HSE06 on r2SCAN geometries run on MgZnO2 in space group Pmc2₁ doped to 1.3×10²¹ cm⁻³ with Nb on the Mg sublattice (6.25% of sites), ordered alloy, periodic dopants in charge state q = 0, undoped lattice parameters from r2SCAN, w/o SOC (remark: not checked against measurements) finished: mean energy of the minority-spin Nb d level in the conduction band (above the valence band edge) = 6.97 eV, bottom of the minority-spin Nb d level in the conduction band (above the valence band edge) = 6.75 eV, top of the minority-spin Nb d level in the conduction band (above the valence band edge) = 7.47 eV, filling of the minority-spin Nb d level in the conduction band = 0.0 %, share on Nb of the minority-spin Nb d level in the conduction band = 63 %